Simulation summary

- Cr1 Fe1 V4 (#123), (001) biaxial strain, ε = +2%: WC electronic DOS in a window of about ±0.2 eV centered on the Fermi energy 0.740 states/eV per atom
- ordered Ti2Mo0.5W0.5C2 (#6), (001) biaxial strain, ε = +0.75%: PBEsol electronic DOS in a window of about ±0.2 eV centered on the Fermi energy 0.416 states/eV per atom, strain energy Es 1.907 meV/atom, average of the two in-plane principal stresses (tension taken as positive) 3.372 GPa
- Fe6AlGe (P4/mmm): vdW-DF-cx+SOC electronic DOS in a window of about ±0.2 eV centered on the Fermi energy 0.524 states/eV per atom, maximum spin magnetic moment on a single atom 2.297 μB, magnitude of the largest atomic orbital magnetic moment 0.063 μB
- B31 NiSi: HSE12s (remark: doubtful: it relaxed to a cell whose proportions differ from the given one's by over 8%) electronic DOS in a window of about ±0.2 eV centered on the Fermi energy 0.200 states/eV per atom
- Si1 Ta1 (#141): r2SCAN electronic DOS in a window of about ±0.2 eV centered on the Fermi energy 0.601 states/eV per atom, Fermi-surface average of vF 5.404 10⁵ m/s, unscreened plasma energy averaged over polarisation directions 6.369 eV, ωp (basal plane) 6.427 eV, Drude ħω_p (c-axis component) 6.251 eV, ρ × λ (directional average) 8.254 10⁻¹⁶ Ω m²
- MgLaPt2Zn2 (P-3m1): rSCAN electronic DOS in a window of about ±0.2 eV centered on the Fermi energy 0.352 states/eV per atom
- B2 CoFe: r2SCAN electronic DOS in a window of about ±0.2 eV centered on the Fermi energy 0.339 states/eV per atom, Fermi-surface average of vF 6.722 10⁵ m/s, electron spin polarization in an energy window around EF -23.88 %, maximum spin magnetic moment on a single atom 3.096 μB [measured: ordered moment = 3 μB (B2, for Fe, ordered alloy, approximate value, polarised neutron diffraction)]
- VTiGe (P-62m): r2SCAN+rVV10 electronic DOS in a window of about ±0.2 eV centered on the Fermi energy 0.735 states/eV per atom
- MgYPdCu (F-43m): LDA electronic DOS in a window of about ±0.2 eV centered on the Fermi energy 0.582 states/eV per atom, Fermi-surface average of vF 6.106 10⁵ m/s, Hill shear modulus 23.92 GPa, Young's modulus (Voigt–Reuss–Hill average) 66.35 GPa, c11 131.7 GPa, c12 80.75 GPa
- Si3C (Imm2): r2SCAN+SOC electronic DOS in a window of about ±0.2 eV centered on the Fermi energy 0.093 states/eV per atom
- TiAuGa2 (P4/mmm), on the lattice of TiAuAl2: r2SCAN+rVV10 electronic DOS in a window of about ±0.2 eV centered on the Fermi energy 0.447 states/eV per atom, Fermi-surface average of vF 5.291 10⁵ m/s
- Al1 Nb1 (#227), in the WAl lattice: PBEsol electronic DOS in a window of about ±0.2 eV centered on the Fermi energy 0.819 states/eV per atom, Fermi-surface average of vF 3.920 10⁵ m/s
- Al2 As1 In2 N3 (#25), in the Ga2Al2N3As lattice: LDA electronic DOS in a window of about ±0.2 eV centered on the Fermi energy 0.097 states/eV per atom
- Mg1 P1 Sc1 Y2 (#123): HSE06 electronic DOS in a window of about ±0.2 eV centered on the Fermi energy 0.718 states/eV per atom, Hill shear modulus 42.25 GPa, Young's modulus (Voigt–Reuss–Hill average) 103.1 GPa, c11 148.8 GPa, c12 12.28 GPa, c13 20.96 GPa
- In1 Ru1 Sc2 (#123), at a pressure of 1 GPa: HSE03 electronic DOS in a window of about ±0.2 eV centered on the Fermi energy 0.276 states/eV per atom, Fermi-surface average of vF 6.818 10⁵ m/s
- CaCu4P2 (R-3m): HSE06 electronic DOS in a window of about ±0.2 eV centered on the Fermi energy 0.107 states/eV per atom
- Mo2RhIr (Pmmm): HSE06 electronic DOS in a window of about ±0.2 eV centered on the Fermi energy 0.330 states/eV per atom, Fermi-surface average of vF 9.292 10⁵ m/s
- Au2 Cu2 Sb1 Sn1 (#107), (001) biaxial strain, ε = -2%: r2SCAN electronic DOS in a window of about ±0.2 eV centered on the Fermi energy 0.310 states/eV per atom, strain energy Es 3.001 meV/atom, average of the two in-plane principal stresses (tension taken as positive) -1.461 GPa
- C1 Hf2 N3 Nb2 (#99): BLYP electronic DOS in a window of about ±0.2 eV centered on the Fermi energy 0.350 states/eV per atom
- CaIr2SiSn (I4mm): PBEsol electronic DOS in a window of about ±0.2 eV centered on the Fermi energy 0.303 states/eV per atom, Hill shear modulus 66.44 GPa, Young's modulus (Voigt–Reuss–Hill average) 169.1 GPa, c11 225.3 GPa, c12 96.17 GPa, c13 77.44 GPa
- Ge1 Mn2 Pt1 (#123): WC (remark: doubtful: the result may owe much to the strain of another method's geometry) electronic DOS in a window of about ±0.2 eV centered on the Fermi energy 0.839 states/eV per atom, Fermi-surface average of vF 2.395 10⁵ m/s, electron spin polarization in an energy window around EF -44.74 %, maximum spin magnetic moment on a single atom 3.087 μB
- PtAu2 (I4/mmm): AM05 electronic DOS in a window of about ±0.2 eV centered on the Fermi energy 0.420 states/eV per atom, Fermi-surface average of vF 8.211 10⁵ m/s
- Al1 Nb1 Pd2 (#123), at a pressure of 8 GPa: LDA electronic DOS in a window of about ±0.2 eV centered on the Fermi energy 0.551 states/eV per atom, Fermi-surface average of vF 4.910 10⁵ m/s
- Cu2 Pb1 Se4 Zn1 (#82): r2SCAN electronic DOS in a window of about ±0.2 eV centered on the Fermi energy 0.268 states/eV per atom